* Mo5S7SeTe2, I_Te defect (site 2 of 2) in a sheet, 16.7% I: WC computed max. energy gap near EF 1.032 eV, computed energy gap between occupied and unoccupied states 0.087 eV
* NaBi2NbO6 (space group P2_1/c, #14): OFR2 (remark: doubtful) hole effective mass mh* harmonically averaged over directions 0.814 m_0
* NiTe (space group R3m, #160), Se_Te defect, 1 in 15: HSE06 hybrid DFT electronic DOS in a window of about ±0.4 eV centered on the Fermi energy 0.348 states/eV per atom
* anticotunnite Li2S(010) surface, 7.5 Å film: DFT (PBEsol) computed minimum vertical band gap 3.021 eV
* CaVB4 (space group P6/mmm, #191), Nb_V defect, 1 in 4: TPSS (remark: doubtful: it includes the strain energy of another functional's geometry) substitution energy -0.21 eV
* RbSr2TaO5 (space group Immm, #71): DFT (PBEsol) lowest q = 0 optical phonon frequency ν_opt (minus sign if imaginary) 71.02 cm-1
* Ca3Ga2O6(101) surface (space group I4/mmm, #139), 7.4 Å film: r2SCAN meta-GGA ionization potential 5.59 eV
* Y6Mg3ZnGa2 (space group Cm, #8): SevenNet-l3i5 (machine-learned potential) volume per atom 24.8 Å3/atom